Computed values

| Formula | Symmetry | Theory | Local spin moment on Gd [μB] |
|---|---|---|---|
| GdAgGe | P-62m | PBE0 | 7.10 |
| hexagonal gadolinium silicide Gd5Si3 | P63/mcm | BEEF-vdW | 7.17 |
| cubic gadolinium oxide Gd2O3 | Ia-3 | vdW-DF-cx | 6.79 |
| orthorhombic Gd-Pd compound GdPd | Cmcm | PBE0 | 7.12 |